First-principles data

(C2H6)(CH4)(HCl)2(PCl2F) (No. 1), gap: G0W0
functional: the Bethe-Salpeter equation (on r²SCAN's bands, from G0W0's gap)
theoretical energy of the lowest optically active exciton (with Eg from G0W0): 5.73 eV

BaSbO3 (No. 225)
functional: the Bethe-Salpeter equation (on r²SCAN's bands, from G0W0's gap)
theoretical energy of the lowest optically active exciton (with Eg from G0W0): 2.82 eV

Ba4YBi2TaO12 (No. 146)
functional: the Bethe-Salpeter equation (on r²SCAN's bands, from G0W0's gap)
theoretical energy of the lowest optically active exciton (with Eg from G0W0): 2.44 eV

RbSnCl3 (Pnma), gap: G0W0
functional: the Bethe-Salpeter equation (on r²SCAN's bands, from G0W0's gap)
theoretical energy of the lowest optically active exciton (with Eg from G0W0): 4.55 eV

triclinic CaGe2O5
functional: the Bethe-Salpeter equation (on r²SCAN's bands, from G0W0's gap)
theoretical energy of the lowest optically active exciton (with Eg from G0W0): 5.54 eV

CaO2 (C2/c), gap: G0W0
functional: the Bethe-Salpeter equation (on r²SCAN's bands, from G0W0's gap)
theoretical energy of the lowest optically active exciton (with Eg from G0W0): 6.00 eV

Li3TlF6 (P31c), gap: G0W0
functional: the Bethe-Salpeter equation (on r²SCAN's bands, from G0W0's gap)
theoretical energy of the lowest optically active exciton (with Eg from G0W0): 5.56 eV

Rb2ErCl5 (Pnma)
functional: the Bethe-Salpeter equation (on r²SCAN's bands, from G0W0's gap)
remark: 4f levels left out
theoretical energy of the lowest optically active exciton (with Eg from G0W0): 7.16 eV

Sr3In2O6 (No. 139), gap: G0W0
functional: the Bethe-Salpeter equation (on r²SCAN's bands, from G0W0's gap)
theoretical energy of the lowest optically active exciton (with Eg from G0W0): 3.35 eV

KMgI3 (No. 62)
functional: the Bethe-Salpeter equation (on r²SCAN's bands, from G0W0's gap)
theoretical energy of the lowest optically active exciton (with Eg from G0W0): 4.95 eV

Al6(C3H8N6)F20·2H2O (No. 1), gap: G0W0
functional: the Bethe-Salpeter equation (on r²SCAN's bands, from G0W0's gap)
theoretical energy of the lowest optically active exciton (with Eg from G0W0): 6.52 eV

HfTiO4 (No. 119), gap: G0W0
functional: the Bethe-Salpeter equation (on r²SCAN's bands, from G0W0's gap)
theoretical energy of the lowest optically active exciton (with Eg from G0W0): 3.81 eV

GaAlH4S2BrCl5 (P1), gap: G0W0
functional: the Bethe-Salpeter equation (on r²SCAN's bands, from G0W0's gap)
theoretical energy of the lowest optically active exciton (with Eg from G0W0): 5.98 eV

(C2H6)(CH4)(HCl)2(PBrF2) (No. 1), gap: G0W0
functional: the Bethe-Salpeter equation (on r²SCAN's bands, from G0W0's gap)
theoretical energy of the lowest optically active exciton (with Eg from G0W0): 5.78 eV

NdInO3 (P63cm), gap: G0W0
functional: the Bethe-Salpeter equation (on r²SCAN's bands, from G0W0's gap)
remark: 4f levels left out
theoretical energy of the lowest optically active exciton (with Eg from G0W0): 3.99 eV

SrSbO3 (R-3), gap: G0W0
functional: the Bethe-Salpeter equation (on r²SCAN's bands, from G0W0's gap)
theoretical energy of the lowest optically active exciton (with Eg from G0W0): 3.05 eV

Mg2Al3O6 (I-43m), gap: G0W0
functional: the Bethe-Salpeter equation (on r²SCAN's bands, from G0W0's gap)
theoretical energy of the lowest optically active exciton (with Eg from G0W0): 3.26 eV

GaAl(H2S)BrCl5·H2O (No. 2)
functional: the Bethe-Salpeter equation (on r²SCAN's bands, from G0W0's gap)
theoretical energy of the lowest optically active exciton (with Eg from G0W0): 5.46 eV

CaMg(O2)2 (P21/c), gap: G0W0
functional: the Bethe-Salpeter equation (on r²SCAN's bands, from G0W0's gap)
theoretical energy of the lowest optically active exciton (with Eg from G0W0): 6.26 eV

β-GaAlO3, gap: G0W0
functional: the Bethe-Salpeter equation (on r²SCAN's bands, from G0W0's gap)
theoretical energy of the lowest optically active exciton (with Eg from G0W0): 5.91 eV

In2(PCl3)(PF6)2 (No. 146), gap: G0W0
functional: the Bethe-Salpeter equation (on r²SCAN's bands, from G0W0's gap)
theoretical energy of the lowest optically active exciton (with Eg from G0W0): 5.50 eV

Ba3WN4 (No. 217)
functional: the Bethe-Salpeter equation (on r²SCAN's bands, from G0W0's gap)
theoretical energy of the lowest optically active exciton (with Eg from G0W0): 2.80 eV

KIn4(PF6)4Br (No. 79), gap: G0W0
functional: the Bethe-Salpeter equation (on r²SCAN's bands, from G0W0's gap)
theoretical energy of the lowest optically active exciton (with Eg from G0W0): 5.51 eV

RbTeO3 (No. 107), gap: G0W0
functional: the Bethe-Salpeter equation (on r²SCAN's bands, from G0W0's gap)
theoretical energy of the lowest optically active exciton (with Eg from G0W0): 2.60 eV